DFT results

Task: estimate the r²SCAN result for RbSb<sub>2</sub>O<sub>3</sub>I in R3m.
Answer: formation enthalpy -1.48 eV per atom

Q: What does r²SCAN0 give for NaAcF4 in P3?
A: The net spin moment is 0.00 μB per atom.

Q: What does r²SCAN give for Pr2NiScO6 in P21/c (remark: 4f moments left out; the magnetic order is undecided)?
A: The maximum local magnetic moment is 0.91 Bohr magnetons, the J<sub>s</sub> is 0.09 T and the min(E<sub>non</sub>-FM) − E<sub>FM</sub> is 0.0 meV per magnetic atom.

Q: What does r²SCAN give for Nb<sub>2</sub>Ru<sub>3</sub>Ge<sub>2</sub> in R3m?
A: The formation enthalpy is -0.46 eV per atom.

Q: What does r²SCAN give for Y<sub>5</sub>Au<sub>4</sub>N in Pmmn (spin polarisation off)?
A: The volume per atom is 21.9 Å3/atom.

Q: What does GGA-PBE give for Heusler ScPd2Sn in Fm-3m?
A: The net spin moment is 0.00 μB per atom.

Task: estimate the r²SCAN+rVV10 result for CsPaS<sub>3</sub> in Cmcm.
Answer: net spin moment 0.00 μB per atom

Task: estimate the PBE force theorem result for Fe<sub>3</sub>P in I-4 (transition: Curie).
Answer: Curie–Weiss temperature from the magnetic force theorem 1302 K, width of the magnon spectrum from force-theorem calculations 526 meV and coefficient D of the long-wavelength magnon dispersion ħω ≈ Dq² from the force theorem 270 meV Å²
Experiment gives Fe3P (I-4) a Curie-Weiss temperature of 781 K.

Task: estimate the HSE result for KAuTe4 in P2/c.
Answer: calculated E<sub>g</sub> (direct) 1.12 eV

Q: What does r²SCAN+rVV10 give for USbSe in P4/nmm?
A: The calculated density is 9.38 g cm⁻³, the energy above the lowest-energy combination of other phases is -102 meV atom⁻¹, the cohesive energy is 5.02 eV per atom and the electronic density of states at the Fermi level N(E<sub>F</sub>) is 0.58 per eV per atom.

Task: estimate the r²SCAN+U result for NiTeO<sub>4</sub> in P2<sub>1</sub>/c.
Answer: maximum spin polarization of the current over all directions 0.0 %, maximum altermagnetic spin splitting 0.00 eV, average altermagnetic spin splitting 0.000 eV and energy of the lowest non-altermagnetic order relative to the lowest altermagnetic order -4.9 meV per magnetic atom

Task: estimate the HSE result for LiAlO2 in Pna21.
Answer: calculated bandgap 6.94 eV